| crystal | symmetry | case | functional | remark | result |
|---|---|---|---|---|---|
| Au<sub>8</sub>Ba<sub>2</sub>Bi<sub>3</sub>Sb | Pm | - | GGA-PBEsol | - | mean distance from the Au site to its first shell of neighbours 2.994 Å |
| AlGaSSeTe | P1 | P1 ordering, 36% unlike pairs | r²SCAN+D3(BJ) | doubtful: it includes the strain energy of another functional's geometry | energy relative to the P1 order with 71% unlike pairs -0.251 meV/atom |
| Li7Ag2 | P-31m | - | BEEF-vdW | - | density of states within about 0.2 eV of the Fermi level 0.367 states/eV per atom |
| FeNi<sub>2</sub>Pt<sub>3</sub> | Cmmm | - | r²SCAN | - | density of states within about 0.2 eV of the Fermi level 0.625 states/eV per atom; spin polarisation near the Fermi level -51.08 %; shear modulus (Hill average) 103.0 GPa; Young's modulus (Hill average) 269.0 GPa; largest spin moment on one atom 3.469 μB; Poisson's ratio (Hill average) 0.306 |
| BiO<sub>6</sub>PSr | P312 | - | SevenNet-0 (machine-learned potential) | - | bulk modulus 90 GPa |
| Au<sub>4</sub>Pt | Immm | - | rVV10 | doubtful: it includes the strain energy of another functional's geometry | formation energy 0.1 eV per atom |
| PtFe15 | Pm-3m | +1% uniaxial strain along [001] | GGA-PBEsol | - | volume 11 Å³ per atom |
| PtSeO4 | Cmcm | at 2.5 GPa | DD-RSH-CAM | doubtful: the step to a band edge, which was taken from another method's bands, may not hold here | theoretical band gap 1.9 eV |
| CoGeLa<sub>2</sub>Si | Cm | under uniaxial strain of -2.4% in the [100] direction | GGA-PBEsol | - | density of states within about 0.2 eV of the Fermi level 0.796 states/eV per atom; energy relative to the unstrained cell 3.019 meV/atom; uniaxial stress, positive in tension -1.887 GPa |
| Mg4ZrTaFe2Rh8 | I4/mmm | - | MS-B86bl | - | magnetic moment 0.6 μB per atom |
| nickel monosilicide | Pmmn | +1.2% [100]/[001] shear strain | DFT-LDA | - | density of states within about 0.2 eV of the Fermi level 0.279 states/eV per atom; mean Fermi velocity 5.896 10⁵ m/s |
| BaRu2SiP | I4mm | - | r²SCAN | - | density of states within about 0.2 eV of the Fermi level 0.399 states/eV per atom |
| Cl<sub>6</sub>CsInPb | P312 | biaxially strained by +1.5% in the (0001) plane | HSE | - | theoretical band gap 4.6 eV |
| BaLa<sub>2</sub>N<sub>2</sub>O<sub>2</sub>Sr | R3m | R3m ordering, 30% unlike pairs | SevenNet-l3i5 (machine-learned potential) | - | energy relative to the R3m order with 40% unlike pairs 29.75 meV/atom |
| Pd2NiPtGe2 | P-4m2 | on the lattice of Pd2CoNiGe2 | r²SCAN | - | mean distance to the nearest neighbour 2.376 Å; mean distance from the Pt site to its 8 nearest neighbours 2.479 Å |
| FeCuBi2O6 | R3 | - | LMBJ | not the ground state | theoretical band gap 0.0 eV |
| LaSi<sub>3</sub> | Pm-3m | - | GAM | - | volume 16 Å³ per atom |
| Na<sub>3</sub>Te<sub>4</sub>V | P-43m | - | r²SCAN+SOC | - | electron effective mass 2.72 electron masses |
| HfO<sub>6</sub>TaY | P-31c | - | GGA-PBEsol | doubtful | hole mass (harmonic mean over directions) 1.945 m_e |
| MnPt2 | Pnma | - | TM | - | density of states within about 0.4 eV of the Fermi level 0.649 states/eV per atom; largest spin moment on one atom 3.656 μB |
| Zr3Ni4Si3Ge | Imm2 | -3% biaxial strain in the (001) plane, other dimensions held | v2-sregTM | - | theoretical band gap 0.0 eV |
| Nb10Si6C | P-31m | - | revTPSS | doubtful: it includes the strain energy of another functional's geometry | formation energy -0.8 eV per atom |
| Zn4TeSSe2 | Pm | Pm order with 46% unlike pairs | Stillinger-Weber (force field) | - | volume 24 Å³ per atom |
| CoPd4In5 | P4/mmm | - | PBEsol+DMFT | - | theoretical band gap 0.0 eV |